an O vacancy in a stack of amorphous Al2O3 between TaN(001) electrodes with 4.8 more O per nm², 5.7 Å from the electrode's outer plane at interface 2, in the amorphous Al2O3, at a site bonded to 3 Al, 8.0×10¹³ per cm² / r2SCAN (remark: one site in one model; includes a wider rearrangement of the stack; not checked against measurements) / E^f at EF of the metal electrode, vs. O2 molecules: 6.79 eV / ΔE_scav for O from this site to an interstitial position in the bulk-like part of the electrode (< 0 favourable): 5.80 eV / E(O moved to nearer interface) − E(O at this site): 3.56 eV